r2SCAN+rVV10 run on hydroxylated bixbyite In₂O₃(111) surface with 3.4 bridging OH groups per nm², surface In atom (bonded to 5 O; 1.5 Å below the adsorbate-free surface's top heavy atom) beside the adsorbed product of the step O-Sn(NMe2)3* + H2O → O-Sn(NMe2)2(OH)* + HNMe2 (earlier: Sn(NMe2)4 binds at O-H and loses NMe2 as HNMe2), surface coverage 0.56 nm⁻² (remark: the product may have lower forms) finished: In-O bond length (min) = 2.09 Å, maximum bond distance r_max(In–O) = 2.28 Å